Within r²SCAN+rVV10, rhombohedral Pd₃Au₃Te₈ (R3̄m) is found to have a unscreened plasma energy of free electrons of 3.03 eV, a lowest plasmon of 15.97 eV, a plasmonic quality −ε1/ε2 at 633 nm of 0.09, a sunlight absorbed by an opaque piece of 40 %, a daylight through a 10 nm film of 29 % and a width of hyperbolic range of 0.00 eV.
Within DFT (r2SCAN), La2Pt6Ge (C2/m) is found to have a unscreened plasma energy of free electrons of 3.44 eV, a least unscreened plasma energy over polarisations of 3.12 eV, a lowest plasmon of 12.52 eV, a plasmonic quality −ε1/ε2 at 633 nm of 0.07, a sunlight absorbed by an opaque piece of 44 % and a daylight through a 10 nm film of 23 %.
Rh3B2 (R-3c) was studied in DFT (r2SCAN), where its unscreened plasma energy of free electrons equals 4.37 eV, its least unscreened plasma energy over polarisations equals 4.31 eV, its lowest plasmon equals 23.90 eV, its plasmonic quality −ε1/ε2 at 633 nm equals 0.51, its sunlight absorbed by an opaque piece equals 38 % and its daylight through a 10 nm film equals 40 %.
Within r²SCAN+rVV10, tetragonal Y₅Bi₄P (I4/m) is found to have a unscreened plasma energy of free electrons of 2.20 eV, a lowest plasmon of 15.09 eV, a sunlight absorbed by an opaque piece of 60 %, a daylight through a 10 nm film of 34 %, a width of hyperbolic range of 0.00 eV and a mean interband ε2 from 800 to 2500 nm of 9.5.
orthorhombic La₂PbSb (Cmcm) was studied in r²SCAN+rVV10, where its unscreened plasma energy of free electrons equals 2.18 eV, its least unscreened plasma energy over polarisations equals 1.77 eV, its lowest plasmon equals 12.06 eV, its sunlight absorbed by an opaque piece equals 57 %, its daylight through a 10 nm film equals 33 % and its width of hyperbolic range equals 0.00 eV.
Within DFT (r2SCAN), Y2ZrInC (P4/mmm) is found to have a unscreened plasma energy of free electrons of 3.00 eV, a least unscreened plasma energy over polarisations of 2.89 eV, a lowest plasmon of 0.67 eV, an interband onset of 0.68 eV, a width of clear window above plasmon of 0.01 eV and a sunlight absorbed by an opaque piece of 52 %.
Sr2CaPd8Pt (R-3m) was studied in DFT (r2SCAN), where its unscreened plasma energy of free electrons equals 2.90 eV, its least unscreened plasma energy over polarisations equals 2.22 eV, its lowest plasmon equals 8.87 eV, its plasmonic quality −ε1/ε2 at 633 nm equals 0.34, its sunlight absorbed by an opaque piece equals 39 % and its daylight through a 10 nm film equals 28 %.
orthorhombic Hf₃Co₂Rh (Cmmm) was studied in DFT (r2SCAN), where its unscreened plasma energy of free electrons equals 4.34 eV, its least unscreened plasma energy over polarisations equals 3.56 eV, its lowest plasmon equals 16.17 eV, its sunlight absorbed by an opaque piece equals 48 %, its daylight through a 10 nm film equals 29 % and its width of hyperbolic range equals 0.00 eV.
diyttrium carbide electride (R3̄m) was studied in r²SCAN+rVV10, where its unscreened plasma energy of free electrons equals 2.50 eV, its least unscreened plasma energy over polarisations equals 1.73 eV, its lowest plasmon equals 8.51 eV, its sunlight absorbed by an opaque piece equals 62 %, its daylight through a 10 nm film equals 46 % and its width of hyperbolic range equals 0.00 eV.
monoclinic Ti₃NiSi₃ (C2/m) was studied in DFT (r2SCAN), where its unscreened plasma energy of free electrons equals 2.28 eV, its least unscreened plasma energy over polarisations equals 2.02 eV, its lowest plasmon equals 18.72 eV, its sunlight absorbed by an opaque piece equals 46 %, its daylight through a 10 nm film equals 26 % and its width of hyperbolic range equals 0.00 eV.
tetragonal MgCo₄B₄ (P4₂/nmc) was studied in DFT (r2SCAN), where its unscreened plasma energy of free electrons equals 3.19 eV, its lowest plasmon equals 21.07 eV, its plasmonic quality −ε1/ε2 at 633 nm equals 0.01, its sunlight absorbed by an opaque piece equals 43 %, its daylight through a 10 nm film equals 20 % and its width of hyperbolic range equals 0.00 eV.
CaLaPt8Ga2 (P6/mmm) was studied in DFT (r2SCAN), where its unscreened plasma energy of free electrons equals 3.81 eV, its least unscreened plasma energy over polarisations equals 3.43 eV, its lowest plasmon equals 22.51 eV, its plasmonic quality −ε1/ε2 at 633 nm equals 0.33, its sunlight absorbed by an opaque piece equals 38 % and its daylight through a 10 nm film equals 23 %.
Within DFT (r2SCAN), orthorhombic Mg₂Ni₂Ge (Immm) is found to have a unscreened plasma energy of free electrons of 5.45 eV, a least unscreened plasma energy over polarisations of 3.23 eV, a lowest plasmon of 15.93 eV, a plasmonic quality −ε1/ε2 at 633 nm of 0.32, a sunlight absorbed by an opaque piece of 39 % and a daylight through a 10 nm film of 37 %.
Within DFT (r2SCAN), tetragonal Rh₃Zn₅ (I4/mmm) is found to have a unscreened plasma energy of free electrons of 5.45 eV, a least unscreened plasma energy over polarisations of 4.60 eV, a lowest plasmon of 13.34 eV, a plasmonic quality −ε1/ε2 at 633 nm of 0.33, a sunlight absorbed by an opaque piece of 39 % and a daylight through a 10 nm film of 28 %.
Within DFT (r2SCAN), tetragonal NbMnPd₂ (P4/mmm) is found to have a unscreened plasma energy of free electrons of 4.19 eV, a least unscreened plasma energy over polarisations of 3.89 eV, a lowest plasmon of 10.87 eV, a sunlight absorbed by an opaque piece of 42 %, a daylight through a 10 nm film of 11 % and a width of hyperbolic range of 0.00 eV.
Within r²SCAN+U, cubic Pu₃F₈ (Pm3̄m) is found to have a unscreened plasma energy of free electrons of 0.60 eV, a lowest plasmon of 0.64 eV, an interband onset of 3.34 eV, a width of clear window above plasmon of 2.70 eV, a sunlight absorbed by an opaque piece of 93 % and a daylight through a 10 nm film of 97 %.